α-cristobalite SiO<sub>2</sub>(101) with a single-silanol density of 4.9 nm⁻², band of the rock of CH3 bonded to C (mixed with the C-O stretch of O bonded to Al and C; the 2nd highest in wavenumber of 3 such; one mode per cell) at the reacting site after the step O-SiMe3* + AlMe2(OiPr) → O-AlMe(OiPr)* + SiMe4 (earlier: SiMe3(NMe2) binds at O-H and loses NMe2 as HNMe2), A<sub>cell</sub> = 1.6 nm² / PBEsol (remark: such values missed their lab check in r2SCAN+rVV10; the product may have lower forms) / vibrational frequency in the harmonic approximation: 1113 cm-1
Cu(iPr-amd) adsorbed on Al-terminated θ-CuAl2(001) precovered with 1.1 iPr-amd per nm², 1.83 nm² cell, iPr-amd: N,N'-diisopropylacetamidinate / rev-vdW-DF2 / net Bader charge of the adsorbate: -1.30 e / change in work function due to adsorption: -0.25 eV / top harmonic vibrational frequency of the adsorbed species: 3137 cm-1
ZrO<sub>2</sub> (polar orthorhombic Pca2₁) doped with Sr on 6.25% of the cation sublattice and charge-balanced by vacancies on 3.12% of O sites, Zr<sub>30</sub>Sr<sub>2</sub>O<sub>62</sub> SQS supercell, one configuration, matched to the polar phase's (001) plane at -2% biaxial strain, own lowest-energy orientation / HSE06 on r2SCAN+rVV10 geometries (remark: not checked against measurements) / computed band gap (counting any defect levels): 5.09 eV
reactant complex (RC) for the abstraction Ga(CH<sub>3</sub>)<sub>3</sub>(g) + NH<sub>2</sub>(g) → Ga(CH<sub>2</sub>)(CH<sub>3</sub>)<sub>2</sub>(g) + NH<sub>3</sub>(g), multiplicity: doublet / r2SCAN-D4//ωB97X-D3(BJ) (remark: not checked against measurements) / enthalpy relative to the separated reactants at 298 K: -99.7 kJ/mol
Zn_Ga substituent at a Ga dangling-bond site with three N back-bonds near the Si<sub>3</sub>N<sub>4</sub>/polar-GaN interfaces, in the GaN, 0.6 Å away from interface 1 with Si<sub>3</sub>N<sub>4</sub>, gallium face (0001) / HISS (remark: one site in one model; shallow levels aren't counted) / lowest-energy charge state over the entire GaN bandgap: 0.00 e
wurtzite GaN (P63mc), Be on Ga's site next to Ca on Ga's site, in its lowest form at each charge / HSE06 (remark: not checked against measurements) / ε(0/-1) − E<sub>VBM</sub> at ΔV/V = -1.5% (hydrostatic): 0.824 eV / ε(0/-1) − E<sub>VBM</sub> at ΔV/V = +1.5% (hydrostatic): 0.846 eV / Fermi level above E<sub>V</sub> at which the stable charge state changes between 0 and -1, with -2% biaxial strain in the (001) plane: 0.813 eV / Fermi level above E<sub>V</sub> at which the stable charge state changes between 0 and -1, with +2% biaxial strain in the (001) plane: 0.754 eV / (0/-1) charge transition level above the VBM at -1% strain under uniaxial stress along [100], most favorable defect orientation: 0.857 eV / (0/-1) charge transition level above the VBM at +1% strain under uniaxial stress along [100], most favorable defect orientation: 0.833 eV
amorphous In-Ga-Zn oxide (In:Ga:Zn = 2:1:3), Ga atom (bonded to 4 O; 2.69 Å from the defect) at interstitial H (charge -1; as a hydroxyl; nearest metals Zn at 2.3 Å, Zn at 2.4 Å, Ga at 2.7 Å, Zn at 2.9 Å and Ga at 3.0 Å) / r²SCAN (remark: not checked against measurements; a learned potential made the glass; it may ionize in a larger cell; metals trap two of the electrons, and in HSE06 such forms are almost never as stable as charge +1; without the cell's charged background, about 0.2 eV higher per unit of positive charge; with the core hole its sign may differ) / ΔE<sub>B</sub>(Ga 1s, initial state) with respect to the pristine-film Ga average: -0.25 eV / initial-state contribution to the Ga 1s binding energy shift, referenced to the same atom with no defect present: -0.11 eV
AlN(0001) with a 3/4 ratio of F to top-layer Al, after replacement of 1.0 N per nm² with 3 F per N, A = 1.00 nm² per surface cell / r2SCAN+rVV10 (remark: a rebuilt layer, which a real surface needn't reach; the polar slab has an unscreened field) / average Bader charge, before surface modification, on surface Al atoms that receive 1 added F: 2.52 e / post-modification mean Bader charge of surface Al bound to 1 added F: 2.55 e / average intact back-bond distance to F and N prior to modification, for surface Al subsequently coordinated by 1 added F: 1.928 Å / mean bond length of the unbroken Al–F and Al–N backbonds after surface modification (surface Al bound to 1 of the added F atoms): 1.885 Å
non-crystalline In-Ga oxide of metal composition In:Ga = 1:5, O atom (neighbours Ga at 1.85 Å (which has 4 O), Ga at 1.87 Å (5 O), Ga at 1.93 Å (5 O)), pristine, quenched model 3, 1 eV broadening, energies calibrated against the measured ZnO peak / LAK with a full core hole on r2SCAN geometries (remark: such values missed their lab check; a learned potential made the glass) / O K-edge absorption onset at a cross section of 0.25 Mb: 533.04 eV / intensity-weighted mean energy of the O K-edge absorption (528–548 eV): 538.85 eV / O K-edge XAS peak position (1st of 2 peaks): 535.1 eV / O K-edge absorption peak energy (2nd of 2 peaks): 537.6 eV
pristine TiN(100) surface, reaction Zr(NEtMe)4 → Zr(NEtMe)3* + NEtMe* (dissociative adsorption), lateral cell area of 1.16 nm² / r2SCAN+rVV10 (remark: crowded by its periodic images; the saddle covers only a later part of the step) / net charge of the reacting Ti atom from Bader analysis of the transition state: 1.87 e / net charge of the reacting Zr atom from Bader analysis of the transition state: 2.13 e / net charge of the reacting N atom from Bader analysis of the transition state: -1.20 e
non-crystalline La<sub>2</sub>O<sub>3</sub>, reaction La-O + HCl → La-Cl + H-O of one molecule with one La-O bond, at one 2.82 Å bond picked as typical, with the attacked La bonded to 6 O, and the leaving O to 5 La at angles of 81°, 85°, 93° and 175° to the bond, in the product / r2SCAN+rVV10 (remark: a learned potential made the glass; other bonds change too; the molecule falls apart with no barrier; the attacked bond doesn't fully break) / net charge on the attacked La by Bader partitioning: 2.04 e / Bader effective charge of the departing O atom: -1.41 e / q<sub>Bader</sub>(Cl of the molecule): -0.77 e / net Bader charge on the transferring H: 0.62 e
W on Hf's site near the interface of amorphous HfO2 on monolayer WSe2, 3.4 Å into the amorphous HfO2 from interface 1, at a site bonded to 6 O / HISS (remark: one site in one model; the same calculation in HSE06 missed its lab check) / (+2/+1) charge transition level above the VBM of monolayer WSe<sub>2</sub>: 0.38 eV / (+1/0) charge transition level above the VBM of monolayer WSe<sub>2</sub>: 1.18 eV